Calculated properties

crystal & symmetry & theory & result \\
\hline
Na$_2$In$_2$TeS$_6$ & C2/m, monoclinic & r²SCAN + spin-orbit coupling & VB spin splitting 0.00 meV; linear spin-splitting coefficient for holes 0.00 eV Å; spin-splitting energy ΔE (CB) 0.00 meV; spin-splitting strength α in the conduction band 0.00 eV Å \\
CaAu$_8$Ga$_4$ & I4/mmm, tetragonal & DFT (r2SCAN) & absolute value of the nuclear quadrupole coupling constant of gallium 15.2 MHz; Ga NQR frequency ν$_{NQR}$ (highest line) 7.71 MHz \\
RbAg2CuBr4 & Pmn21 & r²SCAN+rVV10 & average Bader volume of Rb 27.4 Å³; average Bader volume of Ag 24.0 Å³; average Bader volume of Cu 15.3 Å³; average Bader volume of Br 33.3 Å³ \\
Mg3RhIn2 & Cmmm & DFT (r2SCAN) & ρλ product along the least favorable axis 14.3 ×10⁻¹⁶ Ω m² \\